r2SCAN meta-GGA run on HfZr3As2P2 (space group P3m1) finished: absorption cross section per unit volume of a small sphere in water from 400 to 700 nm = 15 μm²/μm³, absorption cross section per unit volume of a small sphere in water from 700 to 1350 nm = 5.7 μm²/μm³
r2SCAN meta-GGA run on BaSrMg2Ge2 (space group P4mm) finished: absorption cross section per unit volume of a small sphere in water from 400 to 700 nm = 10 μm²/μm³, absorption cross section per unit volume of a small sphere in water from 700 to 1350 nm = 1.7 μm²/μm³
r2SCAN meta-GGA run on CrZn6 (space group Fm-3m) finished: absorption cross section per unit volume of a small sphere in water from 400 to 700 nm = 11 μm²/μm³, absorption cross section per unit volume of a small sphere in water from 700 to 1350 nm = 3.8 μm²/μm³
r2SCAN meta-GGA run on La2Cu3Al5 (space group Ibam) finished: absorption cross section per unit volume of a small sphere in water from 400 to 700 nm = 15 μm²/μm³, absorption cross section per unit volume of a small sphere in water from 700 to 1350 nm = 7.4 μm²/μm³
r2SCAN meta-GGA run on Y2MgIn9 (space group P4/mmm) finished: absorption cross section per unit volume of a small sphere in water from 400 to 700 nm = 10 μm²/μm³, absorption cross section per unit volume of a small sphere in water from 700 to 1350 nm = 2.3 μm²/μm³
r2SCAN meta-GGA run on BaPd2BiAs (space group P21/m) finished: absorption cross section per unit volume of a small sphere in water from 400 to 700 nm = 27 μm²/μm³, absorption cross section per unit volume of a small sphere in water from 700 to 1350 nm = 6.8 μm²/μm³
r2SCAN meta-GGA run on Au5AlSn2 (space group C2/m) finished: absorption cross section per unit volume of a small sphere in water from 400 to 700 nm = 13 μm²/μm³, absorption cross section per unit volume of a small sphere in water from 700 to 1350 nm = 2.3 μm²/μm³
r2SCAN meta-GGA run on Mg5Pt4Au (space group P4/mmm) finished: absorption cross section per unit volume of a small sphere in water from 400 to 700 nm = 19 μm²/μm³, absorption cross section per unit volume of a small sphere in water from 700 to 1350 nm = 3.8 μm²/μm³
r2SCAN meta-GGA run on V6SiC4 (space group Cmcm) finished: absorption cross section per unit volume of a small sphere in water from 400 to 700 nm = 14 μm²/μm³, absorption cross section per unit volume of a small sphere in water from 700 to 1350 nm = 4.8 μm²/μm³
r2SCAN meta-GGA run on TaNi3Se4 (space group P-43m) finished: absorption cross section per unit volume of a small sphere in water from 400 to 700 nm = 7.8 μm²/μm³, absorption cross section per unit volume of a small sphere in water from 700 to 1350 nm = 11 μm²/μm³
r2SCAN meta-GGA run on Ca2Rh2In3 (space group C2/m) finished: absorption cross section per unit volume of a small sphere in water from 400 to 700 nm = 20 μm²/μm³, absorption cross section per unit volume of a small sphere in water from 700 to 1350 nm = 6.4 μm²/μm³
r2SCAN meta-GGA run on Ba2Pd6SnSi (space group C2/m) finished: absorption cross section per unit volume of a small sphere in water from 400 to 700 nm = 20 μm²/μm³, absorption cross section per unit volume of a small sphere in water from 700 to 1350 nm = 7.2 μm²/μm³
r2SCAN meta-GGA run on TaRuSi (space group Ima2) finished: absorption cross section per unit volume of a small sphere in water from 400 to 700 nm = 9.8 μm²/μm³, absorption cross section per unit volume of a small sphere in water from 700 to 1350 nm = 3.9 μm²/μm³
r2SCAN meta-GGA run on BaAu3 (space group R-3m) finished: absorption cross section per unit volume of a small sphere in water from 400 to 700 nm = 24 μm²/μm³, absorption cross section per unit volume of a small sphere in water from 700 to 1350 nm = 5.0 μm²/μm³
r2SCAN meta-GGA run on ZrV2B2 (space group I4/mmm) finished: absorption cross section per unit volume of a small sphere in water from 400 to 700 nm = 12 μm²/μm³, absorption cross section per unit volume of a small sphere in water from 700 to 1350 nm = 5.9 μm²/μm³
r2SCAN meta-GGA run on W2Ru6B (space group Fm-3m) finished: absorption cross section per unit volume of a small sphere in water from 400 to 700 nm = 7.1 μm²/μm³, absorption cross section per unit volume of a small sphere in water from 700 to 1350 nm = 2.2 μm²/μm³
r2SCAN meta-GGA run on AuSn5P4 (space group I4/mmm) finished: absorption cross section per unit volume of a small sphere in water from 400 to 700 nm = 9.0 μm²/μm³, absorption cross section per unit volume of a small sphere in water from 700 to 1350 nm = 3.0 μm²/μm³
r2SCAN meta-GGA run on Sc4Ru3Al (space group R-3m) finished: absorption cross section per unit volume of a small sphere in water from 400 to 700 nm = 15 μm²/μm³, absorption cross section per unit volume of a small sphere in water from 700 to 1350 nm = 6.2 μm²/μm³
r2SCAN meta-GGA run on ZrSiSb2 (space group Pm) finished: absorption cross section per unit volume of a small sphere in water from 400 to 700 nm = 8.5 μm²/μm³, absorption cross section per unit volume of a small sphere in water from 700 to 1350 nm = 2.3 μm²/μm³
r2SCAN meta-GGA run on YRhIr (space group Imma) finished: absorption cross section per unit volume of a small sphere in water from 400 to 700 nm = 12 μm²/μm³, absorption cross section per unit volume of a small sphere in water from 700 to 1350 nm = 2.9 μm²/μm³
r2SCAN meta-GGA run on Ba3Sr (space group P4/mmm) finished: absorption cross section per unit volume of a small sphere in water from 400 to 700 nm = 55 μm²/μm³, absorption cross section per unit volume of a small sphere in water from 700 to 1350 nm = 11 μm²/μm³
r2SCAN meta-GGA run on SrPt5Si3 (space group Cmcm) finished: absorption cross section per unit volume of a small sphere in water from 400 to 700 nm = 18 μm²/μm³, absorption cross section per unit volume of a small sphere in water from 700 to 1350 nm = 6.0 μm²/μm³
r2SCAN meta-GGA run on CaPdZnGa (space group R3m) finished: absorption cross section per unit volume of a small sphere in water from 400 to 700 nm = 39 μm²/μm³, absorption cross section per unit volume of a small sphere in water from 700 to 1350 nm = 4.6 μm²/μm³
r2SCAN meta-GGA run on YZr2 (space group Cmcm) finished: absorption cross section per unit volume of a small sphere in water from 400 to 700 nm = 14 μm²/μm³, absorption cross section per unit volume of a small sphere in water from 700 to 1350 nm = 4.5 μm²/μm³
r2SCAN meta-GGA run on Sr2Rh3AuSn4 (space group P-4m2) finished: absorption cross section per unit volume of a small sphere in water from 400 to 700 nm = 32 μm²/μm³, absorption cross section per unit volume of a small sphere in water from 700 to 1350 nm = 6.1 μm²/μm³
r2SCAN meta-GGA run on Sc2InN (space group Cmcm) finished: absorption cross section per unit volume of a small sphere in water from 400 to 700 nm = 15 μm²/μm³, absorption cross section per unit volume of a small sphere in water from 700 to 1350 nm = 6.7 μm²/μm³
r2SCAN meta-GGA run on SrMgIr2Si (space group P4/nmm) finished: absorption cross section per unit volume of a small sphere in water from 400 to 700 nm = 16 μm²/μm³, absorption cross section per unit volume of a small sphere in water from 700 to 1350 nm = 5.0 μm²/μm³
r2SCAN meta-GGA run on Ta2NbWB4 (space group Amm2) finished: absorption cross section per unit volume of a small sphere in water from 400 to 700 nm = 15 μm²/μm³, absorption cross section per unit volume of a small sphere in water from 700 to 1350 nm = 4.9 μm²/μm³
r2SCAN meta-GGA run on ScCo2P2 (space group P4/nmm) finished: absorption cross section per unit volume of a small sphere in water from 400 to 700 nm = 13 μm²/μm³, absorption cross section per unit volume of a small sphere in water from 700 to 1350 nm = 7.1 μm²/μm³
r2SCAN meta-GGA run on Y2NiGa (space group P21/m) finished: absorption cross section per unit volume of a small sphere in water from 400 to 700 nm = 23 μm²/μm³, absorption cross section per unit volume of a small sphere in water from 700 to 1350 nm = 6.1 μm²/μm³
r2SCAN meta-GGA run on Nb6WRh (space group I4/mmm) finished: absorption cross section per unit volume of a small sphere in water from 400 to 700 nm = 11 μm²/μm³, absorption cross section per unit volume of a small sphere in water from 700 to 1350 nm = 3.0 μm²/μm³
r2SCAN meta-GGA run on La2Ni3AgGe4 (space group P-4m2) finished: absorption cross section per unit volume of a small sphere in water from 400 to 700 nm = 19 μm²/μm³, absorption cross section per unit volume of a small sphere in water from 700 to 1350 nm = 7.6 μm²/μm³